Computed values

HfMgSi2Te6 (space group R3) was studied in r2SCAN, where its magnetization M equals 0.00 μ_B/atom.